DFT results

Task: estimate the DFT (r2SCAN) result for ordered AlP0.25As0.75 (#38).
Answer: lowest optical phonon at the zone centre (negative if imaginary) 80.21 cm⁻¹, mean lattice thermal conductivity at 300 K 59.63 W/(m K) and mean lattice thermal conductivity at 300 K with a single isotope of each element 59.63 W/(m K)

Q: What does DFT-PBEsol give for HgGa4P4S (R3m)?
A: The lowest optical phonon at the zone centre (negative if imaginary) is 29.13 cm⁻¹.

Q: What does PET-OMAD-S (machine-learned potential) give for HgPb2I4 (#12)?
A: The lowest optical phonon at the zone centre (negative if imaginary) is 17.60 cm⁻¹.

Q: What does PET-OMAD-S (machine-learned potential) give for ordered In0.25Al0.75As0.5Sb0.5 (#160) (+3% isotropic strain within the (0001) plane)?
A: The lowest optical phonon at the zone centre (negative if imaginary) is 39.61 cm⁻¹.

Task: estimate the PET-OMat-S (machine-learned potential) result for CaAu2Ag2 (#139).
Answer: lowest optical phonon at the zone centre (negative if imaginary) 58.94 cm⁻¹

Task: estimate the PET-OMat-S (machine-learned potential) result for Mn2B (dimanganese boride) (#140).
Answer: lowest optical phonon at the zone centre (negative if imaginary) 201.6 cm⁻¹

Task: estimate the PET-OMat-S (machine-learned potential) result for MgCd2Sn2Se5 (#160).
Answer: lowest optical phonon at the zone centre (negative if imaginary) 26.28 cm⁻¹

Q: What does DFT-PBEsol give for K2SnSe3 (P-1) (-1.5% biaxial strain in the (001) plane)?
A: The lowest optical phonon at the zone centre (negative if imaginary) is 35.28 cm⁻¹, the mean electronic relative permittivity is 4.935 and the long-wavelength refractive index (mean over directions) is 2.221.

Task: estimate the DFT (r2SCAN) result for Pd4Au (Immm) (+0.5% biaxial strain in the (010) plane).
Answer: lowest optical phonon at the zone centre (negative if imaginary) 62.95 cm⁻¹

Q: What does DFT (r2SCAN) give for Sr2CuAuO4 (P4/mmm)?
A: The lowest optical phonon at the zone centre (negative if imaginary) is 74.37 cm⁻¹.

Q: What does hybrid DFT (HSE06) give for ordered In0.75Al0.25P0.25As0.75 (#25) (at p = 1 GPa)?
A: The lowest optical phonon at the zone centre (negative if imaginary) is 50.07 cm⁻¹.

Q: What does SevenNet-0 (machine-learned potential) give for Pb2Ge2STe3 (R3m)?
A: The lowest optical phonon at the zone centre (negative if imaginary) is -43.36 cm⁻¹.

Task: estimate the DFT (r2SCAN) result for perovskite potassium metatantalate (starting from the Pm-3m structure) (remark: doubtful: two programs disagree under PBEsol).
Answer: lowest optical phonon at the zone centre (negative if imaginary) -26.54 cm⁻¹

Task: estimate the DFT (r2SCAN) result for K3ClBr2 (P-3m1) (at 2 GPa).
Answer: lowest optical phonon at the zone centre (negative if imaginary) 71.05 cm⁻¹, mean electronic relative permittivity 2.491, long-wavelength refractive index (mean over directions) 1.578 and birefringence (extraordinary less ordinary index) -0.002

Q: What does DFT-PBEsol give for BeZnSe2 (#166)?
A: The lowest optical phonon at the zone centre (negative if imaginary) is -54.44 cm⁻¹.

Q: What does hybrid DFT (HSE06) give for Zr5Al (#65) (at the lattice parameters of Zr5In)?
A: The lowest optical phonon at the zone centre (negative if imaginary) is 103.6 cm⁻¹.